DFT results

Formula & Space group & Theory & ΔH$_f$ [eV atom⁻¹] \\
\hline
iron oxide Fe$_7$O$_{12}$ & R-3, No. 148 & r²SCAN+U & -1.44 \\